Computed values

W2Mo2Ir3Pt (Cmm2) by HSE06 (remark: doubtful: it includes the strain energy of another functional's geometry) -> ΔEf -0.36 eV atom⁻¹
orthorhombic NbMo2 (Cmcm), at 6 gigapascals by TM -> DOS within ~0.2 eV of EF 0.503 states/eV per atom
Ga9NAs8 (P31m), +0.8% biaxial strain in the (10-10) plane by LDA -> calculated energy band gap 0.00 eV
MgTi2C (R3m) by HSE06 -> volume per atom 15.3 A^3/atom
Mo2H (I41/amd), on the lattice of V2H by HSE06 -> calculated energy band gap 0.00 eV
tetragonal CuIn4AlS8 (P-42m), at the lattice parameters of CuIn4AlSe8 by PBEsol -> min. optical phonon freq. at Γ (imag. as negative) 50.71 cm⁻¹
Ti3CuZn2 (P4/mmm) by r2SCAN+rVV10 -> DOS within ~0.2 eV of EF 0.635 states/eV per atom, spin polarisation of the electronic states near the Fermi level 5.98 %, maximum atom-resolved spin moment 0.791 Bohr magnetons
monoclinic Ir2Ag5 (C2/m) by BLYP -> calculated energy band gap 0.00 eV
triclinic Mg2SiGePSb3 (P1) by r2SCAN+D3(BJ) -> ΔEf -0.17 eV atom⁻¹
tetragonal B3N2P (I-4m2) by GFN1-xTB (tight binding) -> incompressibility 277 GPa
orthorhombic CsMgCuSe2 (Cmme) by mBJ (remark: doubtful) -> directionally averaged hole effective mass (harmonic mean) 1.308 m_0
tetragonal Ni4AgAl5 (P4/mmm) by r2SCAN+rVV10 -> ΔEf -0.54 eV atom⁻¹
chalcopyrite copper aluminum selenide (I-42d) by LDA -> ΔEf -0.61 eV atom⁻¹
trigonal GaB2P3 (P3m1) by LDA (remark: doubtful: the gap is so narrow that the bands may be crossed or inverted) -> calculated energy band gap 0.07 eV
monoclinic Fe6Co4NiPd (C2/m) by r²SCAN (remark: doubtful: it relaxed to a cell whose proportions differ from the given one's by over 8%) -> min. optical phonon freq. at Γ (imag. as negative) -108.3 cm⁻¹
Rb2Li4PSb (Pmm2) by PBEsol -> calculated energy band gap 0.61 eV